{"formula": "Ta2V3Ru", "sg": "R-3m", "xc": "r2SCAN", "plasma frequency ωp [eV]": 3.98, "root mean square (RMS) electron velocity on the Fermi surface [×10⁵ m/s]": 3.61, "λ × ρ0 [×10⁻¹⁶ Ω m²]": 12.0, "plasma frequency along the direction where it is lowest [eV]": 3.79, "plasma frequency along the direction where it is highest [eV]": 4.33, "ρ × λ (best axis) [×10⁻¹⁶ Ω m²]": 10.4}
{"formula": "ZrScSi", "sg": "P4/nmm", "xc": "r2SCAN", "plasma frequency ωp [eV]": 3.07, "root mean square (RMS) electron velocity on the Fermi surface [×10⁵ m/s]": 3.43, "λ × ρ0 [×10⁻¹⁶ Ω m²]": 19.0, "plasma frequency along the direction where it is lowest [eV]": 2.04, "plasma frequency along the direction where it is highest [eV]": 3.47, "ρ × λ (best axis) [×10⁻¹⁶ Ω m²]": 15.3}
{"formula": "Ni3Ti(PO4)4", "sg": "Pm", "xc": "r2SCAN+U", "plasma frequency ωp [eV]": 0.58, "root mean square (RMS) electron velocity on the Fermi surface [×10⁵ m/s]": 1.39, "λ × ρ0 [×10⁻¹⁶ Ω m²]": 224, "plasma frequency along the direction where it is lowest [eV]": 0.31, "plasma frequency along the direction where it is highest [eV]": 0.85, "ρ × λ (best axis) [×10⁻¹⁶ Ω m²]": 111}
{"formula": "GaNi14Mo", "sg": "P4/mmm", "xc": "r2SCAN", "plasma frequency ωp [eV]": 2.88, "root mean square (RMS) electron velocity on the Fermi surface [×10⁵ m/s]": 1.85, "λ × ρ0 [×10⁻¹⁶ Ω m²]": 14.4, "plasma frequency along the direction where it is lowest [eV]": 2.26, "plasma frequency along the direction where it is highest [eV]": 3.15, "ρ × λ (best axis) [×10⁻¹⁶ Ω m²]": 12.9}
{"formula": "HfAsS", "sg": "Immm", "xc": "r2SCAN", "plasma frequency ωp [eV]": 1.95, "root mean square (RMS) electron velocity on the Fermi surface [×10⁵ m/s]": 4.06, "λ × ρ0 [×10⁻¹⁶ Ω m²]": 58.4, "plasma frequency along the direction where it is lowest [eV]": 0.86, "plasma frequency along the direction where it is highest [eV]": 3.05, "ρ × λ (best axis) [×10⁻¹⁶ Ω m²]": 25.2}
{"formula": "Ru2BaSi2", "sg": "Fddd", "xc": "r2SCAN", "plasma frequency ωp [eV]": 2.08, "root mean square (RMS) electron velocity on the Fermi surface [×10⁵ m/s]": 3.66, "λ × ρ0 [×10⁻¹⁶ Ω m²]": 44.2, "plasma frequency along the direction where it is lowest [eV]": 1.51, "plasma frequency along the direction where it is highest [eV]": 2.43, "ρ × λ (best axis) [×10⁻¹⁶ Ω m²]": 31.7}
{"formula": "InMg2Ca3", "sg": "P4/mmm", "xc": "r2SCAN", "plasma frequency ωp [eV]": 4.95, "root mean square (RMS) electron velocity on the Fermi surface [×10⁵ m/s]": 6.95, "λ × ρ0 [×10⁻¹⁶ Ω m²]": 14.8, "plasma frequency along the direction where it is lowest [eV]": 4.40, "plasma frequency along the direction where it is highest [eV]": 5.21, "ρ × λ (best axis) [×10⁻¹⁶ Ω m²]": 13.2}
{"formula": "U4C2N", "sg": "R-3m", "xc": "r2SCAN", "plasma frequency ωp [eV]": 2.97, "root mean square (RMS) electron velocity on the Fermi surface [×10⁵ m/s]": 2.21, "λ × ρ0 [×10⁻¹⁶ Ω m²]": 13.0, "plasma frequency along the direction where it is lowest [eV]": 2.36, "plasma frequency along the direction where it is highest [eV]": 3.23, "ρ × λ (best axis) [×10⁻¹⁶ Ω m²]": 10.9}
{"formula": "Sn3PtLa4", "sg": "Pmm2", "xc": "r2SCAN", "plasma frequency ωp [eV]": 2.35, "root mean square (RMS) electron velocity on the Fermi surface [×10⁵ m/s]": 3.17, "λ × ρ0 [×10⁻¹⁶ Ω m²]": 30.8, "plasma frequency along the direction where it is lowest [eV]": 1.18, "plasma frequency along the direction where it is highest [eV]": 3.07, "ρ × λ (best axis) [×10⁻¹⁶ Ω m²]": 18.7}
{"formula": "TlAu3Na2As2", "sg": "R-3m", "xc": "r2SCAN", "plasma frequency ωp [eV]": 0.68, "root mean square (RMS) electron velocity on the Fermi surface [×10⁵ m/s]": 3.87, "λ × ρ0 [×10⁻¹⁶ Ω m²]": 480, "plasma frequency along the direction where it is lowest [eV]": 0.35, "plasma frequency along the direction where it is highest [eV]": 0.80, "ρ × λ (best axis) [×10⁻¹⁶ Ω m²]": 356}
{"formula": "TiTaNi14", "sg": "P4/mmm", "xc": "r2SCAN", "plasma frequency ωp [eV]": 2.81, "root mean square (RMS) electron velocity on the Fermi surface [×10⁵ m/s]": 2.18, "λ × ρ0 [×10⁻¹⁶ Ω m²]": 18.7, "plasma frequency along the direction where it is lowest [eV]": 2.25, "plasma frequency along the direction where it is highest [eV]": 3.06, "ρ × λ (best axis) [×10⁻¹⁶ Ω m²]": 17.2}
{"formula": "Co2Y2Ge2C", "sg": "C2/m", "xc": "r2SCAN", "plasma frequency ωp [eV]": 2.83, "root mean square (RMS) electron velocity on the Fermi surface [×10⁵ m/s]": 3.21, "λ × ρ0 [×10⁻¹⁶ Ω m²]": 20.6, "plasma frequency along the direction where it is lowest [eV]": 2.07, "plasma frequency along the direction where it is highest [eV]": 3.41, "ρ × λ (best axis) [×10⁻¹⁶ Ω m²]": 14.4}
{"formula": "In2RhNiLa6", "sg": "P-1", "xc": "r2SCAN", "plasma frequency ωp [eV]": 2.25, "root mean square (RMS) electron velocity on the Fermi surface [×10⁵ m/s]": 2.89, "λ × ρ0 [×10⁻¹⁶ Ω m²]": 30.3, "plasma frequency along the direction where it is lowest [eV]": 1.86, "plasma frequency along the direction where it is highest [eV]": 2.56, "ρ × λ (best axis) [×10⁻¹⁶ Ω m²]": 25.0}
{"formula": "Rh3Ru2Ca2B4", "sg": "Fmmm", "xc": "r2SCAN", "plasma frequency ωp [eV]": 3.23, "root mean square (RMS) electron velocity on the Fermi surface [×10⁵ m/s]": 3.36, "λ × ρ0 [×10⁻¹⁶ Ω m²]": 17.5, "plasma frequency along the direction where it is lowest [eV]": 2.60, "plasma frequency along the direction where it is highest [eV]": 3.72, "ρ × λ (best axis) [×10⁻¹⁶ Ω m²]": 14.6}
{"formula": "AlAg2Sc", "sg": "Fm-3m", "xc": "r2SCAN", "plasma frequency ωp [eV]": 4.90, "root mean square (RMS) electron velocity on the Fermi surface [×10⁵ m/s]": 6.65, "λ × ρ0 [×10⁻¹⁶ Ω m²]": 14.2}
{"formula": "Ni3CaBaGe2", "sg": "Pmma", "xc": "r2SCAN", "plasma frequency ωp [eV]": 2.56, "root mean square (RMS) electron velocity on the Fermi surface [×10⁵ m/s]": 3.06, "λ × ρ0 [×10⁻¹⁶ Ω m²]": 24.9, "plasma frequency along the direction where it is lowest [eV]": 0.98, "plasma frequency along the direction where it is highest [eV]": 3.21, "ρ × λ (best axis) [×10⁻¹⁶ Ω m²]": 16.1}
{"formula": "In9Sc2Ca", "sg": "P4/mmm", "xc": "r2SCAN", "plasma frequency ωp [eV]": 5.54, "root mean square (RMS) electron velocity on the Fermi surface [×10⁵ m/s]": 7.58, "λ × ρ0 [×10⁻¹⁶ Ω m²]": 13.1, "plasma frequency along the direction where it is lowest [eV]": 5.53, "plasma frequency along the direction where it is highest [eV]": 5.58, "ρ × λ (best axis) [×10⁻¹⁶ Ω m²]": 13.1}
{"formula": "SrAs2", "sg": "Pnma", "xc": "r2SCAN+rVV10", "plasma frequency ωp [eV]": 1.16, "root mean square (RMS) electron velocity on the Fermi surface [×10⁵ m/s]": 3.47, "λ × ρ0 [×10⁻¹⁶ Ω m²]": 140, "plasma frequency along the direction where it is lowest [eV]": 0.51, "plasma frequency along the direction where it is highest [eV]": 1.73, "ρ × λ (best axis) [×10⁻¹⁶ Ω m²]": 69.5}
{"formula": "PdNi3Ti4", "sg": "R-3m", "xc": "r2SCAN", "plasma frequency ωp [eV]": 3.42, "root mean square (RMS) electron velocity on the Fermi surface [×10⁵ m/s]": 2.42, "λ × ρ0 [×10⁻¹⁶ Ω m²]": 11.7, "plasma frequency along the direction where it is lowest [eV]": 3.41, "plasma frequency along the direction where it is highest [eV]": 3.44, "ρ × λ (best axis) [×10⁻¹⁶ Ω m²]": 11.6}
{"formula": "Al2MnV3", "sg": "P4mm", "xc": "r2SCAN", "plasma frequency ωp [eV]": 2.48, "root mean square (RMS) electron velocity on the Fermi surface [×10⁵ m/s]": 3.04, "λ × ρ0 [×10⁻¹⁶ Ω m²]": 25.3, "plasma frequency along the direction where it is lowest [eV]": 0.44, "plasma frequency along the direction where it is highest [eV]": 3.02, "ρ × λ (best axis) [×10⁻¹⁶ Ω m²]": 17.1}
{"formula": "Zn5YSr4", "sg": "P4/mmm", "xc": "r2SCAN", "plasma frequency ωp [eV]": 4.14, "root mean square (RMS) electron velocity on the Fermi surface [×10⁵ m/s]": 5.09, "λ × ρ0 [×10⁻¹⁶ Ω m²]": 16.0, "plasma frequency along the direction where it is lowest [eV]": 3.26, "plasma frequency along the direction where it is highest [eV]": 4.52, "ρ × λ (best axis) [×10⁻¹⁶ Ω m²]": 13.4}
{"formula": "Ga5Ag7Y", "sg": "Imm2", "xc": "r2SCAN", "plasma frequency ωp [eV]": 4.35, "root mean square (RMS) electron velocity on the Fermi surface [×10⁵ m/s]": 6.69, "λ × ρ0 [×10⁻¹⁶ Ω m²]": 18.8, "plasma frequency along the direction where it is lowest [eV]": 4.19, "plasma frequency along the direction where it is highest [eV]": 4.67, "ρ × λ (best axis) [×10⁻¹⁶ Ω m²]": 17.3}
{"formula": "GaZnRh2", "sg": "Pmma", "xc": "r2SCAN", "plasma frequency ωp [eV]": 5.60, "root mean square (RMS) electron velocity on the Fermi surface [×10⁵ m/s]": 7.60, "λ × ρ0 [×10⁻¹⁶ Ω m²]": 12.5, "plasma frequency along the direction where it is lowest [eV]": 5.32, "plasma frequency along the direction where it is highest [eV]": 5.81, "ρ × λ (best axis) [×10⁻¹⁶ Ω m²]": 11.3}
{"formula": "Au3Pd4Nb2", "sg": "C2/m", "xc": "r2SCAN", "plasma frequency ωp [eV]": 2.58, "root mean square (RMS) electron velocity on the Fermi surface [×10⁵ m/s]": 3.50, "λ × ρ0 [×10⁻¹⁶ Ω m²]": 27.8, "plasma frequency along the direction where it is lowest [eV]": 2.12, "plasma frequency along the direction where it is highest [eV]": 3.04, "ρ × λ (best axis) [×10⁻¹⁶ Ω m²]": 20.2}